DFT results

[rev-vdW-DF2 on r2SCAN+rVV10 geometries] WO3 (amorphous), reaction W-O + HF → W-F + H-O of one molecule with one W-O bond, avg. over 3 typical bond sites (remark: the same calculation in r2SCAN+rVV10 missed its lab check on reaction energies; a learned potential made the glass; its cells are open ones, with large voids; the search is unsure in glasses with a metal; at some sites the attacked bond doesn't fully break): reaction energy (from the free gas and the empty glass, negative if favourable) = 0.01 eV
[rev-vdW-DF2] unmodified NiAl (110) surface, ordered monolayer of the thiol C4H10S (R-SH → RS* + ½ H2, R = butyl), areal density 3.46 nm⁻², 2-molecule supercell (remark: not checked against measurements): reaction energy per molecule (from the uncoated surface and the gas, negative if favourable) = -1.39 eV, reaction energy per area (from the uncoated surface and the gas, negative if favourable) = -4.8 eV/nm², work function of the uncoated surface = 4.89 eV